- Si dangling bond (backed by two Ge and one O) with Al in place of the Si near the interface of HfO2/SiO2 on Si0.75Ge0.25(001) strained to Si, 0.4-Å depth in Si0.75Ge0.25 relative to interface 4, where the lower (001) face of Si0.75Ge0.25 meets SiO2: r²SCAN (remark: one site in one model; not checked against measurements) passivation reaction energy (negative if exothermic) exchanging atoms with fcc Al and Si (Fermi level at mid-gap of Si0.75Ge0.25) -0.71 eV